Calculated properties

[r2SCAN] LaMg₂Ag₂ [I4/mmm]: lanthanum 5d occupation number per atom = 2.4, occupied La 5d band center relative to the Fermi level = -1.72 eV, lanthanum 4f occupation number per atom = 0.1, occupied La 4f band center relative to the Fermi level = -1.44 eV, silver 4d occupation number per atom = 9.8, occupied Ag 4d band center relative to the Fermi level = -5.26 eV
[r2SCAN] RbTaV₂O₈ [Pnma]: oxygen 2p occupation number per atom = 4.8, centroid of the occupied O 2p PDOS (E_VBM = 0) = -1.94 eV